| Compound | Space group | Functional | Volume [Å³ per atom] |
|---|---|---|---|
| Cs2RbIrO4 | I-4m2 | DFT-r2SCAN | 21.9 |